First-principles data

According to rVV10, C17H15AsO4 (space group P1, No. 1) (remark: doubtful: the cell isn't fully relaxed) has an effective mass of electrons of 3.48 m_e.

According to DFT-r2SCAN, V3W2Al (space group P4/mmm, No. 123) has a c33 of 328.5 GPa, a c44 of 70.57 GPa, a νH of 0.325, a longitudinal wave speed cL in a polycrystal of 5.534 km s⁻¹, a transverse wave speed cT in a polycrystalline solid of 2.816 km s⁻¹ and a ΘD (elastic) of 386.1 K.

According to HSEsol, MgZnInAl2 (space group I4mm, No. 107) has a density of electronic states g(E) within roughly 0.2 eV on either side of the Fermi level of 0.223 states/eV per atom.

At the DFT-HSE06 level, Sn3Te2Se (space group R32, No. 155) shows a theoretical E_gap of 0.0 eV.